Computed values

Calculations on HfFeNiSi<sub>2</sub> in I-4m2 with WC yield a DOS near E<sub>F</sub> (about ±0.2 eV) of 0.588 states/eV per atom.

Calculations on Zr<sub>3</sub>ReAl<sub>3</sub>Si<sub>2</sub> in P-62m (uniaxially strained by +2% along [0001]) with vdW-DF3-opt2 yield a DOS near E<sub>F</sub> (about ±0.2 eV) of 0.561 states/eV per atom.

With r2SCAN+rVV10, we obtain for Zr<sub>3</sub>TiTa<sub>2</sub>Ge<sub>4</sub> in Amm2 a DOS near E<sub>F</sub> (about ±0.2 eV) of 0.402 states/eV per atom.

With MS-B86bl, we obtain for Ag<sub>4</sub>Zn<sub>5</sub>Al in P4/mmm (remark: doubtful) a DOS near E<sub>F</sub> (about ±0.2 eV) of 0.264 states/eV per atom.

Calculations on Cr2RhPt in Cmmm (on the lattice of V2RhPt) with DFT (r2SCAN) yield a DOS near E<sub>F</sub> (about ±0.2 eV) of 1.111 states/eV per atom, a Fermi velocity averaged over the Fermi surface of 3.746 10⁵ m/s, a spin polarisation near the Fermi level of 42.24 %, a polycrystalline shear modulus in the Voigt-Reuss-Hill approximation of 110.2 GPa, a VRH Young's modulus of 273.9 GPa and a maximum spin magnetic moment on a single atom of 2.943 Bohr magnetons.

With hybrid DFT (HSE06), we obtain for HfZrTa<sub>2</sub>N<sub>4</sub> in R3m a DOS near E<sub>F</sub> (about ±0.2 eV) of 0.312 states/eV per atom.

With revTPSS, we obtain for β-Cr2N in P-31m a DOS near E<sub>F</sub> (about ±0.2 eV) of 1.046 states/eV per atom.

With DFT-PBEsol, we obtain for tetragonal FeIrPt₆ in I4/mmm a DOS near E<sub>F</sub> (about ±0.2 eV) of 0.899 states/eV per atom, a spin polarisation near the Fermi level of 9.02 % and a maximum spin magnetic moment on a single atom of 3.130 Bohr magnetons.

With PBEsol+SOC, we obtain for NiCo<sub>6</sub>Pt in P-6m2 a DOS near E<sub>F</sub> (about ±0.2 eV) of 0.739 states/eV per atom, a maximum spin magnetic moment on a single atom of 1.675 Bohr magnetons and a magnitude of the largest atomic orbital magnetic moment of 0.070 Bohr magnetons.

Calculations on YbPt<sub>5</sub> in P6/mmm (uniaxially strained by +2.4% along [0001]) with DFT (r2SCAN) (remark: doubtful: two programs disagree under PBEsol) yield a DOS near E<sub>F</sub> (about ±0.2 eV) of 0.594 states/eV per atom and a ΔE vs. the undeformed cell of 9.939 meV atom⁻¹.

Calculations on C<sub>2</sub>Si<sub>3</sub> in Imma (pressurized to 3 GPa) with AM05 yield a DOS near E<sub>F</sub> (about ±0.2 eV) of 0.172 states/eV per atom.

With DFT (r2SCAN), we obtain for NbCo<sub>4</sub>Pt in F-43m (+3% (001) biaxial strain, out-of-plane dimension fixed) a DOS near E<sub>F</sub> (about ±0.2 eV) of 0.955 states/eV per atom, a spin polarisation near the Fermi level of -66.52 % and a maximum spin magnetic moment on a single atom of 1.965 Bohr magnetons.

With r2SCAN+D3(BJ), we obtain for TaW<sub>2</sub>S<sub>4</sub>Se<sub>2</sub> in P3m1 ((0001)-plane biaxial strain: +0.75%) a DOS near E<sub>F</sub> (about ±0.2 eV) of 0.271 states/eV per atom, a ΔE vs. the undeformed cell of 1.757 meV atom⁻¹ and a mean in-plane stress (negative in compression) of 1.976 GPa.

Calculations on Sr<sub>3</sub>C in Cmme with DFT (LDA) yield a DOS near E<sub>F</sub> (about ±0.2 eV) of 1.127 states/eV per atom.

Calculations on Fe<sub>3</sub>Se<sub>4</sub> in C2/m (uniaxially strained by -1% along [100]) with DFT-PBEsol yield a DOS near E<sub>F</sub> (about ±0.2 eV) of 0.891 states/eV per atom, a spin polarisation near the Fermi level of -14.36 %, a maximum spin magnetic moment on a single atom of 1.019 Bohr magnetons, a ΔE vs. the undeformed cell of 0.394 meV atom⁻¹ and a σ<sub>uniaxial</sub> (tensile > 0) of -0.772 GPa. In experiments on unstrained Fe3Se4 (monoclinic, pseudo NiAs type, C2/m), the ordered moment is 2.89 μB (powder, for Fe, 4.2 K, Fe(1) site, 2(c), neutron diffraction).

Calculations on Pd5CdSb in P4/mmm (on the lattice of Pd5InSb) with DFT (r2SCAN) yield a DOS near E<sub>F</sub> (about ±0.2 eV) of 0.324 states/eV per atom.

With hybrid DFT (HSE06), we obtain for Ag<sub>5</sub>Au<sub>2</sub> in I4/mmm a DOS near E<sub>F</sub> (about ±0.2 eV) of 0.243 states/eV per atom.

Calculations on V2MoS2Se4 in P3m1 with rVV10 yield a DOS near E<sub>F</sub> (about ±0.2 eV) of 0.180 states/eV per atom, a spin polarisation near the Fermi level of -35.21 % and a maximum spin magnetic moment on a single atom of 0.931 Bohr magnetons.

Calculations on TiPdAu in I4mm (-3% uniaxial strain along [110], other dimensions held) with DFT (r2SCAN) yield a DOS near E<sub>F</sub> (about ±0.2 eV) of 0.442 states/eV per atom, a Fermi velocity averaged over the Fermi surface of 4.225 10⁵ m/s and a σ<sub>uniaxial</sub> (tensile > 0) of -10.66 GPa.

With DFT (r2SCAN), we obtain for TiNbSn<sub>2</sub>As<sub>2</sub> in P4mm ((001)-plane biaxial strain: +4.5%) a DOS near E<sub>F</sub> (about ±0.2 eV) of 0.439 states/eV per atom, a ΔE vs. the undeformed cell of 56.24 meV atom⁻¹ and a mean in-plane stress (negative in compression) of 8.931 GPa.

Calculations on Hf<sub>3</sub>Ru<sub>4</sub>Zn in R-3m ((0001)-plane biaxial strain: +2%) with DFT (r2SCAN) yield a DOS near E<sub>F</sub> (about ±0.2 eV) of 0.444 states/eV per atom, a ΔE vs. the undeformed cell of 13.37 meV atom⁻¹ and a mean in-plane stress (negative in compression) of 6.604 GPa.

Calculations on Ni3Au2AgBi2 in Amm2 with BLYP yield a DOS near E<sub>F</sub> (about ±0.2 eV) of 0.555 states/eV per atom.

With TM, we obtain for TiAg3 in I4/mmm a DOS near E<sub>F</sub> (about ±0.2 eV) of 0.669 states/eV per atom, a Fermi velocity averaged over the Fermi surface of 3.178 10⁵ m/s, a spin polarisation near the Fermi level of 20.05 % and a maximum spin magnetic moment on a single atom of 0.512 Bohr magnetons.

With DFT (r2SCAN), we obtain for Al<sub>4</sub>N<sub>2</sub>AsSb in P3m1 (pressurized to 10 GPa) a DOS near E<sub>F</sub> (about ±0.2 eV) of 0.239 states/eV per atom.